Within GGA-PBEsol, Cs2RbKS2 [P-4m2] is found to have an elastic Debye temperature of 135.3 K.

trigonal CdLiKO₂ [P3m1] was studied in GGA-PBEsol, where its elastic Debye temperature equals 373.4 K.